Simulation summary

Task: estimate the HSE06 on r2SCAN geometries result for a Ga atom (neighbours O at 1.82 and 1.83 Å; H at 1.72 Å; nearest metal In at 3.02 Å; 1.72 Å from the defect) with the most spin in its sphere at an O vacancy holding one H (charge 0; as H on metal; the missing O was bonded to 3 In; nearest metals Ga at 2.0 Å, In at 2.3 Å, In at 2.3 Å, In at 2.6 Å and In at 3.7 Å) in amorphous 4:1:1 indium-gallium-zinc oxide (remark: not checked against measurements; a learned potential made the glass; the structure isn't a minimum in HSE06; it may ionize in a larger cell; this method's Ga and In couplings were 30 to 70% too small in two measured radicals; the isotropic part lacks core polarization; this form is never the stable one in HSE06).
Answer: a_iso for ⁶⁹Ga 2098 MHz, smallest-magnitude principal value of the ⁶⁹Ga hyperfine tensor 2021 MHz, ⁶⁹Ga hyperfine principal value (intermediate in magnitude) 2027 MHz and gallium-69 principal hyperfine parameter A of largest magnitude 2246 MHz

Q: What does PBEsol + harmonic transition-state theory on rescaled r2SCAN geometries and vibrations give for an extra C atom in amorphous Ta50N32O18 (mean over cells, no tunneling) (remark: not checked against measurements; a most stable site has a host atom moved to another place, and a lower one may have been missed; a cell of the glass isn't fully settled; the settled glass's own saddles weren't calculated, which makes the barrier unsure; leaves out a cell with no converged saddle; for H in metallic glasses such barriers are mostly above the measured ones; a learned potential made the glass; may be off by several orders of magnitude)?
A: The log₁₀(D/m² s⁻¹) at 25 °C is -68.1, the log₁₀(D/m² s⁻¹) at 100 °C is -55.7 and the log₁₀(D/m² s⁻¹) at 400 °C is -33.7.

Q: What does RPBE//rev-vdW-DF2 give for the elementary step HfH(NH₂)F* → HfH(NH₂)* + F* at the Hf/N-terminated (100) surface of HfN?
A: The ETS − EIS, with the adsorbed reactant as initial state is 1.03 eV.

Task: estimate the rev-vdW-DF2 result for the reaction Mo(CH2CHCH2)Cp(CO)2* → MoCp(CO)2* + CH2CHCH2* on Mo(110) precovered with 11.4 O per nm² (1.75 nm² cell) (remark: the layer has a lower arrangement that the search missed; the layer rearranges into a higher form than its reference, and a lower one may exist).
Answer: Mo–C distance in the transition state, breaking bond 3.14 Å, magnitude of the imaginary vibrational wavenumber at the saddle point, slab kept rigid 101 cm-1, total net Bader charge of the adsorbed species in the TS geometry -1.23 e and ΔZPE‡ (forward) 0.06 eV

Task: estimate the ωB97M-V//ωB97X-D3(BJ) result for gaseous SnH2(CO) (name: carbonyldihydridotin) (remark: not checked against measurements).
Answer: electron affinity (adiabatic, anion in loosely held pieces) 0.83 eV and vertical electron detachment energy of the weakly bound anionic fragment complex 1.20 eV

Task: estimate the ωB97M(2) with measured sublimation enthalpies and rev-vdW-DF2's formation energy of the solid result for the reaction Ni(CH2CHCH2)Cp(g) + AlI3(g) → NiAl(s) + CpH(g) + 1/2 CH2CHCHCH2(g) + 1/2 C2H2(g) + 3/2 I2(g) (remark: the same calculation in ωB97M-V missed its lab check).
Answer: ΔH(298 K) of reaction 3.92 eV

Task: estimate the RPBE result for Cl diffusion along the coincident-site Rh(111)/TaN(0001) heterointerface (N-terminated, WC-type TaN) (matched at 16:13 surface cells, rotated by 13.9°, TaN strained by 1.5% and 1.5%) (remark: the same calculation in r2SCAN missed its lab check; an idealized interface).
Answer: energy of the segregated solute minus that at its most stable site in bulk Rh -1.83 eV

Q: What does r2SCAN+rVV10//rev-vdW-DF2 give for SiI₃/MoSi₂(10-11) (hexagonal phase, Si termination) (remark: the same calculation in rev-vdW-DF2 missed its lab check; the surface itself rearranges; an adsorbate has partly split)?
A: The energy of formation from HI(g), SiH₄(g) and H₂(g) is -3.70 eV.

Task: estimate the DFT (PBEsol) result for the band of the O-H stretch of hydrogen-bonded OH bonded to Hf and Si (one mode per cell) at the reacting site after the step O-H* + HfCl4 → O-HfCl3* + HCl on 4H-SiC(0001):OH (1 OH per top Si) (1.0 nm² cell) (remark: an idealized termination; the product may have lower forms).
Answer: harmonic vibrational wavenumber ν̃ 3275 cm-1

Q: What does PBEsol on HSE06 geometries give for B on N's site in BN (F-43m) (charge +1, spin 1/2, about Cs symmetry, nucleus: B with 3 B at 1.60 to 1.73 Å, part of the defect and with the most spin) (remark: the ground state is unsure; the sign means little, as η is near 1)?
A: The nuclear quadrupole coupling constant of ¹¹B is -5.20 MHz.

Q: What does TASK give for Al-site Ga near the a-Al₂O₃/a-InGaZn₄O₇ interface (5.1 Å into the amorphous Al2O3 from interface 2, at a site bonded to 5 O) (remark: one site in one model; shallow levels aren't counted)?
A: The charge state stable throughout the band gap of amorphous InGaZn₄O₇ is 0.00 e.

Task: estimate the HSE06 hybrid DFT result for W on Ga's site with added H near the interface of amorphous HfO2 on amorphous InGaZnO4 (6.1 Å into the amorphous InGaZnO4 from interface 1) (remark: one site in one model).
Answer: net spin moment of the cell at charge +4 0.00 μB